Computed values

formula; case; functional; remark; result
hydroxylated anatase TiO₂(001) at a terminal OH coverage of 4.7 nm⁻²; "C atom (in C8H25N4Ti; bonded to 3 H and N; one of 8 alike) of reacted Ti(NMe2)4 (turned into C8H25N4Ti (with H from the slab, on O)), adsorbed at a surface density of 0.78 × 10¹⁴ per cm²"; r2SCAN on r2SCAN+rVV10 geometries; "the real surface's full reconstruction is left out; other products may be lower"; "atoms-in-molecules (AIM) charge on C in the ground state 0.33 e; Bader charge of C with the core hole (hole charge included) -0.75 e; Bader electrons gained by the adsorbate upon core-hole creation (overestimates the charge transfer) 0.08; initial-state C 1s CLS range over like atoms (max − min) 0.68 eV"
pristine Ti(0001); "C atom (in C5H7O; bonded to H and 2 C, and to Ti of the surface) of reacted acetylacetone (enol) (split into C5H7O (on Ti), O (on Ti) and H (on Ti)), adsorbed at a surface density of 0.84 × 10¹⁴ per cm²"; r2SCAN on r2SCAN+rVV10 geometries; other products may be lower; "atoms-in-molecules (AIM) charge on C in the ground state -0.18 e; Bader charge of C with the core hole (hole charge included) -1.29 e; Bader electrons gained by the adsorbate upon core-hole creation (overestimates the charge transfer) 0.85"
Si₀.₅Ge₀.₅(100)-(2×1):Cl with one Cl per dimer atom; "C atom (in CH3; bonded to 3 H, and to Ge of the surface) of reacted GaMe3 (split into C2H6ClGa (with Cl from the slab, on Cl) and CH3 (on Ge)), adsorbed at a surface density of 0.82 × 10¹⁴ per cm²"; r2SCAN on r2SCAN+rVV10 geometries; "one random arrangement of the alloy; other products may be lower"; "atoms-in-molecules (AIM) charge on C in the ground state -0.39 e; Bader charge of C with the core hole (hole charge included) -1.23 e; Bader electrons gained by the adsorbate upon core-hole creation (overestimates the charge transfer) 0.47"
Pt(111), with a quarter layer of O in fcc hollows (2×2); "C atom (in C8H10O2Ru; bonded to 2 H, C and Ru; one of 2 alike) of the adsorbed product of the step Ru(dmbd)(CO)3 → Ru(dmbd)(CO)2* + CO* (dmbd = 2,3-dimethylbutadiene), coverage 0.94 per nm²"; r2SCAN on r2SCAN+rVV10 geometries; "the program warned about the relaxation's electronic state; the product may have lower forms"; "atoms-in-molecules (AIM) charge on C in the ground state -0.07 e; Bader charge of C with the core hole (hole charge included) -1.16 e; Bader electrons gained by the adsorbate upon core-hole creation (overestimates the charge transfer) 0.83; initial-state C 1s CLS range over like atoms (max − min) 0.06 eV"
hydroxyl-terminated α-Al₂O₃(0001) at a bridging OH coverage of 15.3 nm⁻²; "C atom (in a molecule with no bond to the surface; bonded to 2 H, N and C; one of 2 alike) of intact adsorbed trimethyl(pyrrolidino)silane, adsorbed at a surface density of 0.73 × 10¹⁴ per cm²"; r2SCAN on r2SCAN+rVV10 geometries; -; "atoms-in-molecules (AIM) charge on C in the ground state 0.34 e; Bader charge of C with the core hole (hole charge included) -0.77 e; Bader electrons gained by the adsorbate upon core-hole creation (overestimates the charge transfer) 0.06; initial-state C 1s CLS range over like atoms (max − min) 0.08 eV"
TiN(100) (clean surface); "C atom (in C2H6Ga; bonded to 3 H and Ga; one of 2 alike) of the adsorbed product of the step GaMe3 → GaMe2* + Me*, adsorbed at a surface density of 0.86 × 10¹⁴ per cm²"; r2SCAN on r2SCAN+rVV10 geometries; "the program warned about the relaxation's electronic state; the product may have lower forms"; "atoms-in-molecules (AIM) charge on C in the ground state -0.48 e; Bader charge of C with the core hole (hole charge included) -1.21 e; Bader electrons gained by the adsorbate upon core-hole creation (overestimates the charge transfer) 0.60; initial-state C 1s CLS range over like atoms (max − min) 0.07 eV"
(1̄11) face of monoclinic-phase HfO₂ hydroxylated to 2.3 terminal and 2.3 bridging OH nm⁻² with 2.3 coadsorbed H₂O nm⁻²; "C atom (in C2H6Al; bonded to 3 H and Al; C-Al 1.98 Å) of the adsorbed product of the step O-H* + AlMe3 → O-AlMe2* + CH4, adsorbed at a surface density of 0.76 × 10¹⁴ per cm²"; r2SCAN on r2SCAN+rVV10 geometries; the product may have lower forms; "atoms-in-molecules (AIM) charge on C in the ground state -0.60 e; Bader charge of C with the core hole (hole charge included) -1.30 e; Bader electrons gained by the adsorbate upon core-hole creation (overestimates the charge transfer) 0.12"
pristine Rh(111); "C atom (in C8H13Pt; bonded to 3 C and Pt) of the adsorbed product of the step Pt(MeCp)Me3 → Pt(MeCp)Me2* + Me*, adsorbed at a surface density of 1.01 × 10¹⁴ per cm²"; r2SCAN on r2SCAN+rVV10 geometries; the product may have lower forms; "atoms-in-molecules (AIM) charge on C in the ground state -0.10 e; ground-state μ_spin(C) 0.11 Bohr magnetons"
pristine Cu(100); C atom (bonded to 2 H, C and S) of intact adsorbed EtSH, adsorbed at a surface density of 0.99 × 10¹⁴ per cm²; r2SCAN on r2SCAN+rVV10 geometries; -; "atoms-in-molecules (AIM) charge on C in the ground state -0.06 e; Bader charge of C with the core hole (hole charge included) -1.05 e; Bader electrons gained by the adsorbate upon core-hole creation (overestimates the charge transfer) 0.68"
adsorbate-free 4H-SiC(112̄0) surface; "surface C atom (bonded to 3 Si, and to Si of the adsorbate; 0.1 Å above the adsorbate-free surface's top heavy atom) beside reacted SiMe3(NMe2) (split into C4H12NSi (on C and Si) and CH3 (on Si)), adsorbed at a surface density of 0.93 × 10¹⁴ per cm²"; r2SCAN on r2SCAN+rVV10 geometries; other products may be lower; "atoms-in-molecules (AIM) charge on C in the ground state -2.73 e; Bader charge of C with the core hole (hole charge included) -2.37 e"
2×1-reconstructed Si(100) slab with both atoms of every dimer singly H-terminated; "C atom (in C5H7CuO2; bonded to H and 2 C) of the adsorbed product of the step Si-H* + Cu(acac)2 → Si-Cu(acac)* + Hacac, adsorbed at a surface density of 0.85 × 10¹⁴ per cm²"; r2SCAN on r2SCAN+rVV10 geometries; the product may have lower forms; "atoms-in-molecules (AIM) charge on C in the ground state -0.04 e; Bader charge of C with the core hole (hole charge included) -1.29 e; Bader electrons gained by the adsorbate upon core-hole creation (overestimates the charge transfer) 0.24"
GaN(101̄0) (clean surface); "C atom (in C6O5W; bonded to O and W; one of 4 alike) of reacted W(CO)6 (split into C6O5W (on Ga and N) and O (on Ga)), adsorbed at a surface density of 1.01 × 10¹⁴ per cm²"; r2SCAN on r2SCAN+rVV10 geometries; "other products may be lower; less sure, as electrons probably drifted into a level that the hole pulls down"; "Bader charge of C with the core hole (hole charge included) 0.33 e; Bader electrons gained by the adsorbate upon core-hole creation (overestimates the charge transfer) 0.39"